compound & symmetry & case & theory & remark & result \\
\hline
a-InGaZnO$_{4}$ (cooling rate 270 K/ps) & - & O atom (bonded to 2 In and 2 Zn; 3.94 Å from the defect) at interstitial H (charge -1; as H on metal; nearest metals In at 1.9 Å, In at 1.9 Å, Zn at 2.9 Å, Ga at 3.1 Å and Zn at 3.7 Å) & LAK on r2SCAN geometries & such values missed their lab check; a learned potential made the glass; usually not the lowest form at this charge & quadrupole coupling C_Q of ¹⁷O -2.48 MHz \\
monoclinic hafnium(IV) oxide & P2$_{1}$/c & nearest-neighbor F$_\text{O}$–C$_\text{O}$ pair, charge +2, at a 3-fold site of O, C1 symmetry, local vibrational mode: the only one, mainly a stretch of O-C & PBEsol at r2SCAN's lattice & its lab check passed, but had no case like this & harmonic wavenumber 935 cm-1 \\
alpha-quartz silicon(IV) oxide & - & B$_\text{Si}$, charge +1, spin 1, about C2 symmetry, nucleus: Si with 4 O at 1.59 to 1.69 Å, 1.69 Å from the atom with the most spin, mean of 2 alike & r2SCAN on HSE06 geometries & a lower, rearranged state exists; HSE06, which gave the structure, may spread the hole too far; the isotropic part lacks core polarization & isotropic ²⁹Si hyperfine coupling a 11.1 MHz; axial ²⁹Si hyperfine coupling b (A∥ = a + 2b) -0.29 MHz \\
CH$_{3}$CH$_{2}$CHCH$_{2}$/Ru(0001) adsorption system & - & - & optB88-vdW//rev-vdW-DF2 & the same calculation in rev-vdW-DF2 missed its lab check on binding energies & harmonic free energy of adsorption at 10 Pa (200 °C) -0.19 eV; harmonic free energy of adsorption at 10 Pa (300 °C) 0.09 eV; harmonic free energy of adsorption at 10 Pa (400 °C) 0.36 eV \\
PCl$_{3}$ adsorbed on H-terminated Si(111), with one H on each top Si atom & - & molecular adsorption, coverage 0.87 nm⁻² & r2SCAN+rVV10 & - & shortest nonbonded distance from adsorbate P to surface H 2.72 Å; largest change in P-Cl bond length on adsorption 0.004 Å \\
N$_{2}$H$_{4}$* → NH$_{2}$NH* + H* on Mo(111) & - & - & r2SCAN+rVV10//rev-vdW-DF2 & the same calculation in rev-vdW-DF2 missed its lab check & activation barrier from the adsorbed reactant 0.47 eV; energy of the transition state relative to the gas-phase reactant -1.14 eV \\